Simulation summary

1. HgCdZnO3 (No. 12): HSE06 hybrid DFT (remark: doubtful: the cell and its end members may not have kept one structure) energy of mixing from Cd2HgO3 and Zn2HgO3 in the R-3m structure 32.14 meV/atom
2. ZnCd3Hg2O6 (Cm): DFT (PBEsol) (remark: doubtful: the cell and its end members may not have kept one structure) energy of mixing from Cd2HgO3 and Zn2HgO3 in the R-3m structure 18.14 meV/atom
3. Hg2CdZn3O6 (No. 8): BEEF-vdW energy of mixing from Cd2HgO3 and Zn2HgO3 in the R-3m structure 15.10 meV/atom